First-principles data

reduced-density amorphous InGaZnO4 (ρ = 4.75 g cm⁻³), O atom (bonded to 3 In and 1 Zn; 2.71 Å from the defect) at an O vacancy holding one H (charge +1; as H on metal; the missing O was bonded to 2 In and 1 Zn; nearest metals In at 1.7 Å, In at 2.4 Å, Ga at 3.1 Å, Zn at 3.3 Å and In at 3.6 Å) | LAK on r²SCAN geometries (remark: such values missed their lab check; a learned potential made the glass) | quadrupole coupling C_Q of ¹⁷O -1.99 MHz
diamond (C), Ge–vacancy pair (V_C–Ge_C), most stable geometry for each charge state | HSE06 hybrid DFT | change in formation energy at a hydrostatic volume change of -1.5% (charge -1, Fermi level at the valence band top) 237 meV | change in formation energy at a hydrostatic volume change of +1.5% (charge -1, Fermi level at the valence band top) -237 meV | change in formation energy at -2% biaxial strain in the (001) plane in the most favourable orientation (charge -1, Fermi level at the valence band top) 297 meV | change in formation energy at +2% biaxial strain in the (001) plane in the most favourable orientation (charge -1, Fermi level at the valence band top) -896 meV | change in formation energy at -1% strain under uniaxial stress along [110] in the most favourable orientation (charge -1, Fermi level at the valence band top) -75 meV | change in formation energy at +1% strain under uniaxial stress along [110] in the most favourable orientation (charge -1, Fermi level at the valence band top) -389 meV